Computed values

Calculations on the gas-phase reaction CH3CH2NCH2 → C2H4 + CH2NH with optB88-vdW//PBE0-D3(BJ) (remark: not checked against measurements) yield a molar reaction enthalpy at 298 K of 91.0 kJ mol⁻¹. With LC-ωPBE-D3(BJ)/SMD//B3LYP-D4 with no outer waters, we obtain for the aqueous conversion of [Ba(H2PO4)(H2O)8]⁺ (capped square antiprismatic, singlet, ligand bound by 1 phosphoryl O, protonated at phosphoryl O ×2) to [Ba(H2PO4)(H2O)7]⁺ (dodecahedral, singlet, ligand bound by 1 phosphoryl OH, protonated at coordinated phosphoryl O and phosphoryl O) (balanced by liquid water; ligand, in any protonation state: phosphate) (remark: not checked against measurements) a standard Gibbs free energy change at 25 °C of -14.2 kJ mol⁻¹.